harmonic transition-state theory on rev-vdW-DF2 run on Mo–ligand bond scission in Mo(N(CH3)2)* forming Mo* and N(CH3)2* on Mo3Si(110) with Si termination (remark: this method missed its lab check on barriers) finished: log10(k_f/s⁻¹) at 200 °C = 5.2, log10(k_f/s⁻¹) at 300 °C = 6.6, log10(k_f/s⁻¹) at 400 °C = 7.6, log10 of the reverse rate constant in s⁻¹ at 300 °C, per site at unit coverages = 10.6
harmonic transition-state theory on optB88-vdW//rev-vdW-DF2 run on decomposition of surface-bound CH2CH2CH2C to surface-bound CHCH2CH2C and hydrogen adatom on Ir(111) (remark: the same calculation in rev-vdW-DF2 missed its lab check on barriers) finished: log10(k_f/s⁻¹) at 200 °C = 7.6, log10(k_f/s⁻¹) at 300 °C = 8.5, log10(k_f/s⁻¹) at 400 °C = 9.2, log10 of the reverse rate constant in s⁻¹ at 300 °C, per site at unit coverages = 8.6
harmonic transition-state theory on r²SCAN+rVV10//rev-vdW-DF2 run on the reaction HCO* → CH* + O* on Al/Sc-terminated Al3Sc(111) (remark: the same calculation in rev-vdW-DF2 missed its lab check on barriers) finished: log10(k_f/s⁻¹) at 200 °C = 11.7, log10(k_f/s⁻¹) at 300 °C = 12.0, log10(k_f/s⁻¹) at 400 °C = 12.2, log10 of the reverse rate constant in s⁻¹ at 300 °C, per site at unit coverages = -6.8
harmonic transition-state theory on r²SCAN+rVV10//rev-vdW-DF2 run on the reaction Mo(PF3)* → Mo* + PF3* on Mo(110) (remark: the same calculation in rev-vdW-DF2 missed its lab check on barriers; no saddle, as the path falls straight to the products) finished: log10(k_f/s⁻¹) at 200 °C = 9.0, log10(k_f/s⁻¹) at 300 °C = 9.6, log10(k_f/s⁻¹) at 400 °C = 10.0, log10 of the reverse rate constant in s⁻¹ at 300 °C, per site at unit coverages = 12.2
harmonic transition-state theory on RPBE//rev-vdW-DF2 run on the reaction Al(N(CH3)2)2I* → Al(N(CH3)2)I* + N(CH3)2* on Al-terminated θ-CuAl2(001) finished: log10(k_f/s⁻¹) at 200 °C = 6.6, log10(k_f/s⁻¹) at 300 °C = 7.8, log10(k_f/s⁻¹) at 400 °C = 8.7, log10 of the reverse rate constant in s⁻¹ at 300 °C, per site at unit coverages = 6.7, log10 of the fraction of gas-phase collisions with the surface that lead to reaction at 300 °C = -1.5
harmonic transition-state theory on r²SCAN+rVV10//rev-vdW-DF2 run on Al(CH3)2* + WCl5* → Al(CH3)2Cl* + WCl4* on W(110) (remark: the same calculation in rev-vdW-DF2 missed its lab check on barriers; close to its periodic image, so may depend on the cell's size; only an estimate, as no saddle converged; further bonds break past the saddle) finished: log10 k_fwd (s⁻¹ per site, unit coverages) at 200 °C = 10.5, log10 k_fwd (s⁻¹ per site, unit coverages) at 300 °C = 10.8, log10 k_fwd (s⁻¹ per site, unit coverages) at 400 °C = 11.0, log10 of the reverse rate constant in s⁻¹ at 300 °C, per site at unit coverages = 6.4
harmonic transition-state theory on r²SCAN+rVV10//rev-vdW-DF2 run on reaction Me-amd* → CH3CNCH3* + CH3N* on Si-terminated MnP-type RhSi(011) (axes b < a < c), Me-amd: N,N'-dimethylacetamidinate (remark: the same calculation in rev-vdW-DF2 missed its lab check on barriers) finished: log10(k_f/s⁻¹) at 200 °C = 2.0, log10(k_f/s⁻¹) at 300 °C = 3.9, log10(k_f/s⁻¹) at 400 °C = 5.3, log10 of the reverse rate constant in s⁻¹ at 300 °C, per site at unit coverages = 11.2
harmonic transition-state theory on rev-vdW-DF2 run on SiH3I(ads) → SiH3(ads) + I(ads) on Ni-terminated δ-Ni2Si(100) (axes b < a < c) (remark: this method missed its lab check on barriers; it probably has a faster way to split) finished: log10(k_f/s⁻¹) at 200 °C = 9.5, log10(k_f/s⁻¹) at 300 °C = 10.1, log10(k_f/s⁻¹) at 400 °C = 10.5, log10 of the reverse rate constant in s⁻¹ at 300 °C, per site at unit coverages = 2.8, log10 of the fraction of gas-phase collisions with the surface that lead to reaction at 300 °C = 0.0